Simulation summary

According to DFT-r2SCAN, Al$_{3}$PAs$_{2}$ (space group Immm, #71) has an E$_{form}$ of -0.3 eV/atom.

At the DFT-HSE06 level, YTaN$_{2}$ (space group P3m1, #156) (ordered, space group P3m1, 38% unlike pairs) (remark: doubtful: it includes the strain energy of another functional's geometry) shows an E$_{form}$ of -1.5 eV/atom.

At the PET-OMAD-S (machine-learned potential) level, Rh3Cu2 (space group R-3m) shows an E$_{form}$ of 0.0 eV/atom.

According to DFT-PBEsol, Cd$_{2}$LaInSi (space group I4mm, #107) has an E$_{form}$ of -0.3 eV/atom.